DFT results

compound & symmetry & case & method & remark & result \\
\hline
clean ruthenium (0001) surface & - & bis(ethylcyclopentadienyl)ruthenium adsorbed on a full inhibitor layer of benzaldehyde (bound by benzaldehyde → C7H5O* + ½ H2; 2.5 per nm²), less one molecule per cell,, lateral cell area: 1.57 nm² & transition-state theory on r2SCAN+rVV10 & not checked against measurements; with estimated vibrations & Arrhenius activation energy of molecular desorption at 250 °C 1.12 eV; log10 of the frequency factor for molecular desorption in s⁻¹ at 250 °C 18.2; log10 of the first-order rate constant for molecular desorption in s⁻¹ at 150 °C 4.9; log10 of the first-order rate constant for molecular desorption in s⁻¹ at 250 °C 7.5; log10 of the first-order rate constant for molecular desorption in s⁻¹ at 350 °C 9.2 \\
beta-Si$_3$N$_4$ & P6$_3$/m & $\mathrm{Sb_{N}}$ center, 3-fold Si-coordinated N site, mean distance 1.74 Å, total magnetic moment 0 μB for q = -2 and 1 μB for q = -3 & DD-r2SCAN & it has rearranged away from the named sites; one charge is never the lowest (negative U); such barriers missed their lab check, and real ones can be far lower & classical barrier for electron capture at charge state -2 (configuration-coordinate diagram) 0.00 eV; E$_b$ (Marcus), electron capture, q = -2 0.00 eV \\
aniline adsorbed on fluorinated monoclinic ZrO2(-111), with 18.0 F per nm² & - & molecularly adsorbed at 0.75 per nm² & HSE06-D3//r2SCAN+rVV10 & not checked against measurements; the surface is metastable, as it has a lower form; a bond of the surface opens & adsorption energy (negative if bound) -1.52 eV \\
an O vacancy with added 2 H near the interface of monoclinic HfO2(001) on amorphous SiO2 & - & 1.5 Å into the monoclinic HfO2 from interface 1 & HSE06 hybrid DFT & one site in one model; a metastable level; the passivant doesn't stay bonded at the defect; includes a wider rearrangement of the stack; its depth differs with its charge; this method missed its lab check & defect level (+4/+3) measured from the valence band edge of monoclinic HfO$_2$ 3.14 eV \\
H-MoSTe/MoSe$_2$ van der Waals bilayer with AbA CbC stacking (Janus monolayer on top, ordered Te-Mo-S upward) & - & registry given bottom first, anions in caps, strained to a shared lattice constant a & optB86b-vdW & not checked against measurements & VBM relative to the vacuum level above -6.130 eV; CBM energy referenced to the top-surface vacuum level -5.352 eV \\
amorphous mixed oxide of indium, gallium and zinc in the atomic proportions 10:1:1 & - & In atom (neighbours O at 2.12, 2.14, 2.16, 2.18 and 2.63 Å; H at 1.92 Å; nearest metal Ga at 3.11 Å; 1.92 Å from the defect) at interstitial H (charge -1; as H on metal; nearest metals In at 1.9 Å, In at 2.0 Å, Ga at 2.8 Å, Ga at 3.0 Å and In at 3.1 Å) & r2SCAN meta-GGA & not checked against measurements; a learned potential made the glass; usually not the lowest form at this charge; without the cell's charged background, about 0.2 eV higher per unit of positive charge; with the core hole its sign may differ & In 1s BE shift (initial state only) vs. mean In BE of the defect-free film 0.33 eV; ΔE$_B$(In 1s, initial state) with respect to the same site in the defect-free cell 0.12 eV \\
amorphous form of InGaZnO$_4$ & - & O atom (neighbours Ga at 1.81 Å (which has 4 O), Zn at 1.97 Å (5 O), In at 2.10 Å (4 O); 3.81 Å from the defect) at interstitial H (charge -1; as H on metal; nearest metals Ga at 1.8 Å, In at 2.0 Å, Zn at 2.3 Å, Ga at 2.9 Å and In at 3.2 Å) & r2SCAN ΔSCF & not checked against measurements; a learned potential made the glass; usually not the lowest form at this charge; includes a lasting rearrangement of the glass; without the cell's charged background, about 0.2 eV higher per unit of positive charge & core-electron binding energy shift ΔCEBE of O 1s from the O mean in the defect-free film -0.10 eV \\
clean molybdenum (110) surface & - & tetrakis(dimethylamido)molybdenum adsorbed on a full inhibitor layer of acetic acid (bound by AcOH → C2H3O* + O* + ½ H2; 3.9 per nm²), less one molecule per cell,, lateral cell area: 1.54 nm² & transition-state theory on optB88-vdW//r2SCAN+rVV10 & not checked against measurements; each molecule is taken to wait as the bound ion; its electronic state is in doubt; the adsorbed precursor is ionized, so this holds only at about one per cell; with estimated vibrations & Arrhenius activation energy of molecular desorption at 250 °C 1.65 eV; log10 of the first-order rate constant for molecular desorption in s⁻¹ at 150 °C -1.1; log10 of the first-order rate constant for molecular desorption in s⁻¹ at 250 °C 2.7; log10 of the first-order rate constant for molecular desorption in s⁻¹ at 350 °C 5.3 \\
atomic cobalt adsorbed as a layer on Si-terminated CoSi$_2$(111) & - & simulation cell of 1.12 nm² in the surface plane & rev-vdW-DF2 & not checked against measurements & E$_f$ per adsorbate at 0.9 nm⁻² (average, referenced to bulk Co) -0.24 eV; E$_f$ per adsorbate at 2.7 nm⁻² (average, referenced to bulk Co) -0.12 eV; E$_f$ per adsorbate at 5.4 nm⁻² (average, referenced to bulk Co) -0.01 eV; E$_f$ per adsorbate at 8.1 nm⁻² (average, referenced to bulk Co) 0.09 eV \\
the gas-phase reaction AlCl3(NCMe) → AlCl3 + MeCN & - & NCMe: acetonitrile & PBE0-D3(BJ) & - & Al-L bond length in the reactant (L = leaving ligand, bound through N) 1.969 Å; total Wiberg-Mayer bond order to the leaving ligand 0.43; relaxed bond force constant k$_{relaxed}$ for the bond that dissociates 134 N/m; total Bader charge of the departing ligand in the reactant complex 0.02 e; ΔE$_{elec}$ for dissociation into unrelaxed fragments 157 kJ/mol \\
wurtzite GaN co-doped with Sr (4.17% of cation sites) and Hf (4.17% of cation sites) & - & unstressed single-domain crystal, disorder represented by a single Ga$_{44}$Sr$_2$Hf$_2$N$_{48}$ quasirandom cell & DFT-LDA & the same calculation in r2SCAN+rVV10 missed its lab check & d$_{33}$ 4.2 pm/V; d$_{31}$ -2.0 pm/V; d$_{15}$ -3.9 pm/V; effective thin-film piezoelectric constant d33,f, clamped in plane, along c 2.92 pm/V \\
Ti$_2$N & P4$_2$/mnm & $\mathrm{H_{i}}$ migration, parallel to [001] (direction of maximum diffusivity), quantum tunneling not included & RPBE + harmonic transition-state theory on rescaled r2SCAN geometries and vibrations & not checked against measurements; rough, as the barrier is comparable to kT & log10 diffusivity (m²/s, T = 100 °C) -7.0; log10 diffusivity (m²/s, T = 400 °C) -6.7; log10 diffusivity (m²/s, T = 800 °C) -6.5; apparent activation energy of the diffusion coefficient at 400 °C 0.07 eV; log10 of the diffusion pre-exponential factor D$_0$ (m²/s) at 400 °C -6.2 \\